According to GGA-PBEsol, perovskite-phase SrHfO3 with Zn occupying 1 of the Hf sites and La occupying 2 of the Sr sites in 8 formula units (lowest arrangement found, stress-free, space group P1, pseudocubic axes a ≤ b ≤ c) (remark: not checked against measurements; includes local shifts around the defects) has an average polar shift of Hf in the a direction of 0.004 Å, a site-averaged Hf polar displacement δb of 0.010 Å, an avg. Hf polar shift ∥ c of 0.011 Å and a P_ion (formal charges) of 4.7 μC/cm².
At the LDA level, perovskite SrHfO3 with 1 In for Hf and 1 interstitial H in 8 formula units (lowest arrangement found, stress-free, space group P1, pseudocubic axes a ≤ b ≤ c) (remark: not checked against measurements; includes local shifts around the defects) shows an average polar shift of Hf in the a direction of 0.010 Å, a site-averaged Hf polar displacement δb of 0.004 Å, an avg. Hf polar shift ∥ c of 0.015 Å and a P_ion (formal charges) of 2.3 μC/cm².